{"formula": "wurtzite AlN with Y on 16.7% of the cation sites", "case": "(0001) film at +2% biaxial strain, one quasi-random Al40Y8N48 cell, uniform polarization reversal through the layered hexagonal structure", "xc": "r2SCAN+rVV10", "switched charge density along c divided by two (Ps) [μC/cm²]": 109.7, "mean anion–cation relative displacement [angstrom]": 1.054, "path-averaged dynamical charge of the anion [e]": -3.04}
{"formula": "w-GaN:Y with Y at 50% of cation sites", "case": "stress-free, one Ga24Y24N48 SQS, homogeneous ferroelectric reversal along the path through the layered-hexagonal nonpolar reference", "xc": "LDA", "switched charge density along c divided by two (Ps) [μC/cm²]": 83.9}
{"formula": "wurtzite-structure AlN with an overall cation-site B fraction of 16.7% and the dopants placed only in every other basal plane", "case": "mechanically free, Al40B8N48 cell, homogeneous polarity inversion along the layered hexagonal pathway", "xc": "PBEsol", "switched charge density along c divided by two (Ps) [μC/cm²]": 143.6}
{"formula": "polar Pca2₁ orthorhombic HfO2", "case": "(011) film, +2% biaxial strain, homogeneous switching with exchange of the polar and spacer layers", "xc": "r2SCAN", "remark": "not checked against measurements", "switched charge density along c divided by two (Ps) [μC/cm²]": 45.6}